DFT results

(001)-oriented MoRu6Al5 surface (#71), slab thickness = 6.3 Å; LDA (remark: doubtful: it includes the strain energy of another functional's geometry); surface energy: 2.71 J/m²
Sn4BiP2 (C2/m); PBEsol; volume: 25.0 Å³ per atom
TiS3 (titanium trisulfide), free-standing 2D crystal; rev-vdW-DF2; electron affinity: 5.22 eV
(110)-oriented rock salt lead telluride surface (#225), slab thickness = 11.4 Å; r²SCAN; mean distance to the nearest neighbour: 3.151 Å; distance between the film's outermost nuclei: 9.204 Å; shortest distance between two atoms: 3.094 Å
TaW3S6Se2 (#25); GFN1-xTB (tight binding); density of states within about 0.4 eV of the Fermi level: 0.318 states/eV per atom
Pt2Se3Te (#12), free-standing 2D crystal, number of layers: 3; r²SCAN; electron affinity: 4.68 eV
InGa6P2As5 (#8), neutral antisite arsenic on the gallium sublattice (site 1 of 6), 28-atom supercell, referenced to the pure elements; LDA (remark: doubtful: it includes the strain energy of another functional's geometry); formation energy: 2.08 eV
La4Pt (#87), neutral vacancy on the lanthanum sublattice, 25-atom supercell; PBEsol; density of states within about 0.4 eV of the Fermi level: 1.273 states/eV per atom
Mg4Pd2GaAl (#187), platinum atom occupying a palladium lattice site (next to 3 Al and 8 Mg), 1 out of 8; SevenNet-0 (machine-learned potential); substitution energy: -0.84 eV
AgZnIn (#156), neutral vacancy on the silver sublattice, 27-atom supercell, referenced to the pure elements; PBEsol; formation energy: 0.62 eV
BaCaLa (P4/nmm), (100) surface, 9.8 Å film; HSE06 (remark: doubtful: it includes the strain energy of another functional's geometry); surface energy: 0.51 J/m²
Zn2HfO4 (#12), gallium atom occupying a zinc lattice site, 1 out of 10; PBEsol; substitution energy: 0.84 eV
Ba2TiSnO6 (#225), fluorine atom occupying an oxygen lattice site, 1 out of 24; r²SCAN; net spin moment of the cell: 1 μB; largest spin moment on one atom: 0.393 μB
CoPt2Si3 (P21/m); HSE06; density of states within about 0.4 eV of the Fermi level: 0.174 states/eV per atom
Sc3CuO (Cmcm), (110) surface, 9.4 Å film; r²SCAN; mean distance to the nearest neighbour: 2.267 Å; distance between the film's outermost nuclei: 8.250 Å; shortest distance between two atoms: 2.089 Å
HgGa4As4S (R3m); r2SCAN+rVV10 (remark: doubtful: it includes the strain energy of another functional's geometry); formation energy: -0.41 eV per atom